Calculated properties

ωB97M-V/SMD//B3LYP-D4 gives the aqueous cleavage of the Sn-O bond of Sn(OH)3-OZn(OH)(H2O)2 (a cluster model of an oxide of In, Ga, Zn or Sn, such as IGZO or ITO) by H3PO4 (3 further explicit waters, etchant at 1 mol/L, a path on which the metal first binds the new group) (remark: this method missed its lab check; the change with temperature is unreliable; the metal has fewer neighbors than in many solids, so may react far more easily than its film; the metal may hold too few waters; ωB97M-V's barriers on metals are below measured ones; forms with a further bridge, which can be much lower, were left out) a largest free energy barrier at 80 °C measured from the reactants or any preceding on- or off-pathway minimum of 67.2 kJ/mol, a log10 k (Eyring, per bond, k in s⁻¹, 80 °C, 1 M etchant) of 2.9, a largest free energy barrier at 160 °C measured from the reactants or any preceding on- or off-pathway minimum of 70.3 kJ/mol and a log10 k (Eyring, per bond, k in s⁻¹, 160 °C, 1 M etchant) of 4.5.

ωB97M-V/SMD//B3LYP-D4 predicts that the aqueous cleavage of the Si-Ge bond of SiH(GeH3)2-GeH3 (a cluster model of SiGe) by HF2⁻ (3 further explicit waters, etchant at 1 mol/L, associative path) (remark: this method missed its lab check; the change with temperature is unreliable; rough, as its top isn't a saddle; ωB97M-V's barriers for Ge and SiGe are far above those from measured etch rates) has a ΔG‡ at 80 °C (maximum rise in G from the reactants or any prior minimum) of 98.8 kJ/mol and a log10 k (Eyring, per bond, k in s⁻¹, 80 °C, 1 M etchant) of -1.7.

ωB97M-V/SMD//B3LYP-D4 gives the aqueous cleavage of the Si-C bond of Si(OH)3-C2H5 (a cluster model of a low-k film, as made or after a plasma) by HF (3 further explicit waters, etchant at 1 mol/L, associative path) (remark: this method missed its lab check; the change with temperature is unreliable) a ΔG‡ at 80 °C (maximum rise in G from the reactants or any prior minimum) of 172.2 kJ/mol and a log10 k (Eyring, per bond, k in s⁻¹, 80 °C, 1 M etchant) of -12.6.

ωB97M-V/SMD//B3LYP-D4 predicts that the splitting of Al(OH)<sub>2</sub>(H<sub>2</sub>O)-OAl(OH)<sub>2</sub>(H<sub>2</sub>O) (Al<sub>2</sub>O<sub>3</sub> model cluster) at the Al–O bond by H<sub>2</sub>O<sub>2</sub> (its O–O bond remaining unbroken) under aqueous conditions (3 further explicit waters, etchant at 1 mol/L, a path on which the metal first binds the new group) (remark: this method missed its lab check; the change with temperature is unreliable; the metal has fewer neighbors than in many solids, so may react far more easily than its film; the metal may hold too few waters; ωB97M-V's barriers on metals are below measured ones; forms with a further bridge, which can be much lower, were left out) has a ΔG‡ at 80 °C (maximum rise in G from the reactants or any prior minimum) of 63.7 kJ/mol and a log10 k (Eyring, per bond, k in s⁻¹, 80 °C, 1 M etchant) of 3.4.

ωB97M-V/SMD//B3LYP-D4 predicts that the aqueous cleavage of the Si-Ge bond of Si(GeH3)(OH)2-GeH3 (a cluster model of SiGe) by acid hydrolysis with H3O⁺ (3 further explicit waters, etchant at 1 mol/L, direct path with no adduct) (remark: this method missed its lab check; the change with temperature is unreliable; probably too high, as the hydronium must stay beside the bond; ωB97M-V's barriers for Ge and SiGe are far above those from measured etch rates) has a ΔG‡ at 80 °C (maximum rise in G from the reactants or any prior minimum) of 136.3 kJ/mol, a log10 k (Eyring, per bond, k in s⁻¹, 80 °C, 1 M etchant) of -7.3, a ΔG‡ at 160 °C (maximum rise in G from the reactants or any prior minimum) of 154.4 kJ/mol and a log10 k (Eyring, per bond, k in s⁻¹, 160 °C, 1 M etchant) of -5.7.

ωB97M-V/SMD//B3LYP-D4 predicts that the aqueous cleavage of the Si-O bond of SiH(SiH3)2-OH (a cluster model of silicon) by HF2⁻ (3 further explicit waters, etchant at 1 mol/L, associative path) (remark: this method missed its lab check; the change with temperature is unreliable) has a ΔG‡ at 80 °C (maximum rise in G from the reactants or any prior minimum) of 62.1 kJ/mol and a log10 k (Eyring, per bond, k in s⁻¹, 80 °C, 1 M etchant) of 3.7.

ωB97M-V/SMD//B3LYP-D4 predicts that Si–Si bond cleavage in the silicon cluster model SiH(SiH<sub>3</sub>)<sub>2</sub>-SiH<sub>3</sub> by HF<sub>2</sub>⁻ in the presence of NH<sub>4</sub>⁺ in aqueous solution (3 further explicit waters, etchant at 1 mol/L, its parts already together, associative path) (remark: this method missed its lab check; the change with temperature is unreliable) has a ΔG‡ at 80 °C (maximum rise in G from the reactants or any prior minimum) of 133.0 kJ/mol and a log₁₀(k<sub>TST</sub>/s⁻¹) per bond (80 °C, [preassociated etchant] = 1 M) of -6.8.

ωB97M-V/SMD//B3LYP-D4 gives Y–O bond cleavage in Y(OH)F(H<sub>2</sub>O)-OY(OH)<sub>2</sub>(H<sub>2</sub>O) (a cluster model of Y<sub>2</sub>O<sub>3</sub>) by HF<sub>2</sub>⁻ in aqueous solution (3 further explicit waters, etchant at 1 mol/L, a path on which the metal first binds the new group) (remark: this method missed its lab check; the change with temperature is unreliable; rough, as its top isn't a saddle; the metal has fewer neighbors than in many solids, so may react far more easily than its film; the metal may hold too few waters; ωB97M-V's barriers on metals are below measured ones; forms with a further bridge, which can be much lower, were left out) a ΔG‡ at 80 °C (maximum rise in G from the reactants or any prior minimum) of 46.7 kJ/mol and a log10 k (Eyring, per bond, k in s⁻¹, 80 °C, 1 M etchant) of 6.0.

ωB97M-V/SMD//B3LYP-D4 gives the aqueous cleavage of the Ge-Si bond of GeH-Si at a corner of a ten-atom cage cut from silicon and capped with H, as on a (111) face, with Si elsewhere (a cluster model of SiGe) by F⁻ (3 further explicit waters, etchant at 1 mol/L, direct path with no adduct) (remark: this method missed its lab check; the change with temperature is unreliable; ωB97M-V's barriers for Ge and SiGe are far above those from measured etch rates) a ΔG‡ at 80 °C (maximum rise in G from the reactants or any prior minimum) of 179.8 kJ/mol and a log10 k (Eyring, per bond, k in s⁻¹, 80 °C, 1 M etchant) of -13.7.

ωB97M-V/SMD//B3LYP-D4 predicts that the hydrolytic cleavage of Si–H by liquid water in the SiH(GeH<sub>3</sub>)F–H cluster representing SiGe (3 further explicit waters, in pure water, associative path) (remark: this method missed its lab check; the change with temperature is unreliable) has a ΔG‡ at 80 °C (maximum rise in G from the reactants or any prior minimum) of 84.4 kJ/mol, a log10 of the pseudo-first-order Eyring rate constant per bond in s⁻¹ at 80 °C in pure water of 0.4, a ΔG‡ at 160 °C (maximum rise in G from the reactants or any prior minimum) of 96.5 kJ/mol and a log10 of the pseudo-first-order Eyring rate constant per bond in s⁻¹ at 160 °C in pure water of 1.3.

ωB97M-V/SMD//B3LYP-D4 predicts that the aqueous etch step in which H2O cleaves the Ge-Ge bond of GeH<sub>2</sub>(GeH<sub>3</sub>)-GeH<sub>3</sub> (cluster model of Ge) with assistance from NH<sub>3</sub> (3 further explicit waters, etchant at 1 mol/L, direct path with no adduct) (remark: this method missed its lab check; the change with temperature is unreliable; ωB97M-V's barriers for Ge and SiGe are far above those from measured etch rates) has a ΔG‡ at 80 °C (maximum rise in G from the reactants or any prior minimum) of 155.4 kJ/mol and a log10 k (Eyring, per bond, k in s⁻¹, 80 °C, 1 M etchant) of -10.1.

ωB97M-V/SMD//B3LYP-D4 predicts that the aqueous oxidation of the Si-H bond of SiH(SiH3)2-H (a cluster model of silicon) by HOCl (3 further explicit waters, etchant at 1 mol/L, one-step oxidation) (remark: this method missed its lab check; the change with temperature is unreliable; B3LYP-D4 and ωB97M-V disagree, so the saddle may be misplaced) has a ΔG‡ at 80 °C (maximum rise in G from the reactants or any prior minimum) of 158.3 kJ/mol and a log10 k (Eyring, per bond, k in s⁻¹, 80 °C, 1 M etchant) of -10.5.